Simulation summary

DFT-r2SCAN predicts that ZrRuAl (No. 63) has a DOS near EF (about ±0.4 eV) of 0.536 states/eV per atom.

HSE06+D3(BJ) predicts that neutral V_Nb in NbWS3Se (No. 6) (supercell size: 36 atoms) has a DOS near EF (about ±0.4 eV) of 0.319 states/eV per atom.

DFT-PBEsol predicts that As_Ge in IrRhGe4 (No. 70) (1 in every 16 substituted) has a DOS near EF (about ±0.4 eV) of 0.374 states/eV per atom.

optB88-vdW gives Au_Al (site 4 of 4) in Mo3Al8 (No. 12) (1 in every 24 substituted) a DOS near EF (about ±0.4 eV) of 0.334 states/eV per atom.

SOGGA11 gives MgCrO3 (No. 148) a DOS near EF (about ±0.4 eV) of 0.514 states/eV per atom, a spin polarization near EF of 99.98 % and a largest atomic spin magnetic moment of 1.980 μ_B.

DFT-r2SCAN gives Cu3Al (No. 223) a DOS near EF (about ±0.4 eV) of 0.269 states/eV per atom.

SCAN+rVV10 gives Ca3Zn2Ga9 (No. 12) a DOS near EF (about ±0.4 eV) of 0.319 states/eV per atom.

GFN1-xTB (tight binding) predicts that N_O in anti-CdI2-type Ti2O (1 in every 9 substituted) has a DOS near EF (about ±0.4 eV) of 2.594 states/eV per atom.

DFT (LDA) predicts that ordered LuSe0.75S0.25 (No. 221) has a DOS near EF (about ±0.4 eV) of 0.480 states/eV per atom.

TASK predicts that neutral Ta_Mo in Ta2Mo (No. 164) (supercell size: 36 atoms) has a DOS near EF (about ±0.4 eV) of 0.905 states/eV per atom.

r2SCAN+SOC predicts that NbV2 (No. 227) (remark: doubtful: the average over energy may be far from the value at the Fermi level itself, and can even change the other way) has a DOS near EF (about ±0.4 eV) of 1.284 states/eV per atom.

HSEsol predicts that neutral V_As in GaAlNAs (No. 17) (supercell size: 32 atoms) has a DOS near EF (about ±0.4 eV) of 0.119 states/eV per atom.

HSE12 gives neutral V_Se (next to 3 Cu and 1 In) in Cu2InSe2S (No. 9) (supercell size: 36 atoms) a DOS near EF (about ±0.4 eV) of 0.309 states/eV per atom.

BEEF-vdW gives neutral Ni_Ag (site 7 of 8) in NiAg8In5 (No. 6) (supercell size: 28 atoms) a DOS near EF (about ±0.4 eV) of 0.388 states/eV per atom.

DFT-HSE06 predicts that Sn_Ga (4-fold site) in Sr2Au4AgGa3 (No. 21) (1 in every 9 substituted) has a DOS near EF (about ±0.4 eV) of 0.362 states/eV per atom.

SCAN+rVV10 gives V substituting for Ti in epsilon-Ti2N (P42/mnm) (25% V) (remark: doubtful: the average over energy may be far from the value at the Fermi level itself, and can even change the other way) a DOS near EF (about ±0.4 eV) of 0.551 states/eV per atom.

DFT-r2SCAN predicts that Ba3Ga2 (No. 127) has a DOS near EF (about ±0.4 eV) of 1.123 states/eV per atom.

DFT-PBEsol gives neutral Sn_Sb in Au2Cu2SnSb (No. 107) (supercell size: 30 atoms) a DOS near EF (about ±0.4 eV) of 0.328 states/eV per atom.

WC predicts that In substituting for Mg in MgTi2Sn (P4/mmm) (1 in 8) has a DOS near EF (about ±0.4 eV) of 1.017 states/eV per atom.

SCAN+rVV10 predicts that Ti2Pd9Ge (No. 123) has a DOS near EF (about ±0.4 eV) of 0.317 states/eV per atom.

r2SCAN+rVV10 gives Si_Ga in NbCr4Ga (No. 216) (1 in every 4 substituted) a DOS near EF (about ±0.4 eV) of 0.545 states/eV per atom.

DFT-r2SCAN gives HfMnPd6 (No. 194) a DOS near EF (about ±0.4 eV) of 0.670 states/eV per atom, a spin polarization near EF of 3.31 % and a largest atomic spin magnetic moment of 4.103 μ_B.

SOGGA11 gives Au12Ag3Cu (P4/mmm) a DOS near EF (about ±0.4 eV) of 0.294 states/eV per atom.

DFT-PBEsol predicts that Sc_Pt in Cu3Au-type PtNi3 (1 in every 8 substituted) has a DOS near EF (about ±0.4 eV) of 1.481 states/eV per atom, a spin polarization near EF of -47.27 %, a net spin magnetisation per cell of 15.91 μ_B and a largest atomic spin magnetic moment of 0.634 μ_B.